- the aqueous cleavage of the Si-Cl bond of Si(SiH3)3-Cl (a cluster model of silicon after a halogen's etch) by OH⁻, 4 further explicit waters, etchant at 1 mol/L, associative path: ωB97M-V/SMD//B3LYP-D4 (remark: this method missed its lab check; no saddle was found, so a constrained structure stands in for it) electronic energy ΔE of the first TS (formation of the silicon-oxygen bond) with the isolated reactants as zero -22.7 kJ/mol
- Si-Ge bond oxidation in an aqueous medium with HO₂⁻ as the oxidant (SiGe represented by a SiF₃-Ge(GeH₃)₃ cluster), 3 additional explicit water molecules, 1 M etchant, stepwise oxidation: ωB97M-V/SMD//B3LYP-D4 (remark: this method missed its lab check; no saddle was found, so a constrained structure stands in for it) electronic energy ΔE of the first TS (formation of the silicon-oxygen bond) with the isolated reactants as zero -31.5 kJ/mol